HSE06 gives the N-for-O substitution in amorphous Ga-Zn oxide with 5 Ga to every 1 Zn (O position with first-shell Ga at 1.79, 1.88, 1.91 Å in the undefected host, E_F at the CB minimum, (1/2)N2 and (1/2)O2 as energy references) (remark: a learned potential made the glass; not checked against measurements, and a related check on crystals missed; a single hole may be bound too weakly; one site in one model) a defect formation energy, q = 0 of 4.65 eV.
r2SCAN predicts that N on O's site in amorphous InGaZnO4 (cooled at 270 K/ps) (at an O site originally bonded to Ga at 1.83 Å, Ga at 1.99 Å, In at 2.21 Å, In at 2.45 Å, Fermi level at the conduction band minimum, against ½N2 and ½O2) (remark: a learned potential made the glass; not checked against measurements, and a related check on crystals missed; a single hole may be bound too weakly; one site in one model; may include the glass's own relaxation) has a defect formation energy, q = 0 of 4.77 eV.
RPBE//rev-vdW-DF2 predicts that Mo(C6H6)/Mo(110) (remark: the same calculation in rev-vdW-DF2 missed its lab check) has a formation energy relative to Mo(s), CH4(g) and H2(g) of 7.16 eV.
r2SCAN gives oxygen interstitial defect in amorphous In-Ga-Zn oxide of metal composition In:Ga:Zn = 1:2:1 (at a site where it rests at charge 0 as a peroxide ion, with O bonded to Ga at 1.91 Å, Ga at 2.11 Å, and O bonded to Ga at 1.95 Å, Zn at 2.03 Å, Fermi level at the conduction band minimum, against ½O2) (remark: a learned potential made the glass; not checked against measurements, and a related check on crystals missed; a single hole may be bound too weakly; one site in one model; includes a lasting rearrangement of the glass) a defect formation energy, q = -1 of 0.13 eV.
RPBE//rev-vdW-DF2 gives MoI2 adspecies on the Si termination of Mo3Si(110) (remark: the same calculation in rev-vdW-DF2 missed its lab check) a formation energy relative to Mo(s), HI(g) and H2(g) of -1.99 eV.
r2SCAN+rVV10//rev-vdW-DF2 gives NbH3 adspecies on the Si termination of NbSi2(10-12) (remark: the same calculation in rev-vdW-DF2 missed its lab check; the surface itself rearranges) a formation energy with respect to solid Nb and gas-phase H2 of -0.89 eV.
r2SCAN+rVV10//rev-vdW-DF2 gives Al(CH3CH(CH2)CH3)2Cp adsorbed on Al-terminated θ-CuAl2(001) (remark: the same calculation in rev-vdW-DF2 missed its lab check) a ΔE_f (reference: Al(CH3CH(CH2)CH3)2Cp gas) of -1.29 eV and a formation energy relative to Al(s), CH4(g) and H2(g) of 10.98 eV.
RPBE//rev-vdW-DF2 gives CH2C(O)CHCC/Ru(10-11) (remark: the same calculation in rev-vdW-DF2 missed its lab check) an E_form (ref. CH4(g), H2O(g), H2(g)) of 6.50 eV.
rev-vdW-DF2 predicts that cyclo[CCHCH(O)CHCH] adsorbed on W(110) (remark: this method missed its lab check; some starts fell apart, so it may be short-lived) has an E_form (ref. H2O(g), CH4(g), H2(g)) of 3.70 eV.
rev-vdW-DF2 gives SiF2N(CH3)2 on Co/Si-terminated CoSi2(110) (remark: this method missed its lab check) a formation energy with respect to gaseous CH4, NH3, SiH4, HF and H2 of -2.53 eV.
r2SCAN+rVV10//rev-vdW-DF2 gives CHCHCCHO/Cu(111) (remark: the same calculation in rev-vdW-DF2 missed its lab check) an E_form (ref. CH4(g), H2O(g), H2(g)) of 6.25 eV.
DD-PBE0 predicts that interstitial F in amorphous Ga-Zn-O with an Ga/Zn atomic ratio of 1/1 (site occupied as fluoride at defect charge -1, F shared by two Zn cations 1.96 and 2.09 Å away, electron chemical potential at the CBM, ½F2 reference state) (remark: a learned potential made the glass; not checked against measurements; one site in one model) has a defect formation energy, q = -1 of -4.07 eV.
RPBE//rev-vdW-DF2 gives atomic Si adsorbed on Al-terminated Al3Ta(110) (remark: the same calculation in rev-vdW-DF2 missed its lab check) a formation energy with SiH4(g) and H2(g) as reference states of 0.52 eV.
rev-vdW-DF2 gives SiH2CH3(ads) on Si-terminated MoSi2(112), tetragonal phase (remark: this method missed its lab check) an E_form (ref. CH4(g), SiH4(g), H2(g)) of -0.62 eV.
RPBE//rev-vdW-DF2 predicts that AlCl2 adsorbed on Rh(111) (remark: the same calculation in rev-vdW-DF2 missed its lab check; some starts fell apart, so it may be short-lived) has a formation energy relative to Al(s), HCl(g) and H2(g) of -3.21 eV.
optB88-vdW//rev-vdW-DF2 gives Ru(cyclo[CH2CHCHCHCHCH])(C6H6) adsorbed on Ru/Si-terminated CsCl-type RuSi(110) (remark: the same calculation in rev-vdW-DF2 missed its lab check) a formation energy relative to Ru(s), CH4(g) and H2(g) of 12.55 eV.
RPBE//rev-vdW-DF2 gives CHOH/ε-TaN(10-11) (N-terminated surface) (remark: the same calculation in rev-vdW-DF2 missed its lab check; some starts fell apart, so it may be short-lived) an E_form (ref. CH4(g), H2O(g), H2(g)) of 1.15 eV.
r2SCAN gives V_O near the interface of Al2O3 with cation-terminated In0.5Ga0.5As(001) (0.0 Å into the amorphous Al2O3 from interface 2, the lower cation-terminated (001) face of In0.5Ga0.5As against Al2O3, at a site bonded to 1 Al + 1 Ga + 1 In, Fermi level at the VBM of In0.5Ga0.5As, against O2 molecules) (remark: one site in one model; not converged with the cell's size; not checked against measurements) a formation energy (q = 0) of 3.33 eV.
r2SCAN predicts that F on O's site in amorphous In-Ga oxide (In:Ga = 1:5) (at an O site originally bonded to Ga at 1.85 Å, Ga at 1.86 Å, In at 2.18 Å, Fermi level at the conduction band minimum, against ½F2 and ½O2) (remark: a learned potential made the glass; not checked against measurements; one site in one model) has a defect formation energy, q = +1 of -0.52 eV and a defect formation energy, q = -1 of 0.62 eV.
optB88-vdW//rev-vdW-DF2 predicts that SiHF adsorbed on Ir(211) (remark: the same calculation in rev-vdW-DF2 missed its lab check; some starts fell apart, so it may be short-lived) has an E_form (ref. HF(g), SiH4(g), H2(g)) of -3.16 eV.
r2SCAN+rVV10//rev-vdW-DF2 gives SiF2CH3 adsorbed on Si-terminated MnP-type RhSi(011) (axes b < a < c) (remark: the same calculation in rev-vdW-DF2 missed its lab check) a ΔE_form (ref. CH4(g), SiH4(g), HF(g), H2(g)) of -3.58 eV.
HSE06 gives the F-for-O substitution in amorphous In-Zn oxide with 1 In to every 5 Zn (at an O site with original Zn–O bonds of 2.00 and 2.11 Å and In–O bonds of 2.15 and 2.21 Å, E_F at the CBM, referenced to ½F2 and ½O2) (remark: a learned potential made the glass; not checked against measurements; one site in one model) a defect formation energy, q = +1 of -1.53 eV.
RPBE//rev-vdW-DF2 gives SiH2OCH(CH2N(CH3)2)(CH3) adsorbed on Ni/Si-terminated NiSi(111) (remark: the same calculation in rev-vdW-DF2 missed its lab check) a formation energy with respect to gaseous CH4, NH3, H2O, SiH4 and H2 of 5.26 eV.
r2SCAN+rVV10//rev-vdW-DF2 gives Co/Si-terminated CoSi(100) with adsorbed cyclo-CH2CH2CH2CH2CH (remark: the same calculation in rev-vdW-DF2 missed its lab check; the slab's lower magnetic state isn't used) a formation energy with CH4(g) and H2(g) as reference states of 3.54 eV.
HSE06 (relaxed in HSE06) predicts that one N atom replacing one O atom in amorphous In-Ga-Zn oxide (In:Ga:Zn atomic ratio 1:3:2) (O site, host d(O–Ga) = 1.86, 1.87, 2.19 Å and d(O–In) = 2.30 Å, E_F = E_CBM, μ = ½E(N2) and ½E(O2)) (remark: a learned potential made the glass; not checked against measurements, and a related check on crystals missed; one site in one model; includes a lasting rearrangement of the glass) has a defect formation energy, q = +1 of 5.64 eV.
r2SCAN gives fluorine interstitial defect in amorphous In-Ga-Zn oxide of metal composition In:Ga:Zn = 1:1:4 (fluoride site in the -1 state, cation–F distances 2.07 Å (Zn), 2.16 Å (In), 2.48 Å (Zn), E_F at the CB edge, vs. ½F2) (remark: a learned potential made the glass; not checked against measurements; one site in one model) a defect formation energy, q = -1 of -3.38 eV.
rev-vdW-DF2 predicts that Ti(N(CH3)2)(NH3) on N/Ti-terminated TiN(100) (remark: this method missed its lab check) has a ΔE_f [Ti(s), CH4(g), NH3(g), H2(g) reference] of 0.94 eV.
r2SCAN predicts that oxygen vacancy in amorphous mixed In–Zn oxide, metal ratio In:Zn = 1:1 (average over sites, Fermi energy at the conduction band bottom, with respect to ½O2) (remark: a learned potential made the glass; not checked against measurements; some of its traps are shallow in r2SCAN, and may ionise in a larger cell) has a defect formation energy, q = 0 of 3.36 eV.
r2SCAN+rVV10//rev-vdW-DF2 predicts that ScCl* on ScSi(010) (Sc/Si termination, cell with c < a < b) (remark: the same calculation in rev-vdW-DF2 missed its lab check; the program warned about an electronic state) has a formation energy relative to Sc(s), HCl(g) and H2(g) of -1.98 eV.
rev-vdW-DF2 predicts that cyclo[CH(SiCl2)CHCHCHCH] adsorbed on Si-terminated TiSi(210) (axes b < c < a) (remark: this method missed its lab check) has a ΔE_form (ref. HCl(g), SiH4(g), CH4(g), H2(g)) of 2.24 eV.
rev-vdW-DF2 gives CH2CCHC(ads) on PtSi(011) (b < a < c setting) with outermost Si layer (remark: this method missed its lab check) a formation energy with CH4(g) and H2(g) as reference states of 5.64 eV.
r2SCAN+rVV10//rev-vdW-DF2 gives Ti(cyclo[CCHCHCHCH])Cp adsorbed on Si-terminated C49-TiSi2(021) (axes a < c < b) (remark: the same calculation in rev-vdW-DF2 missed its lab check) a formation energy relative to Ti(s), CH4(g) and H2(g) of 9.27 eV.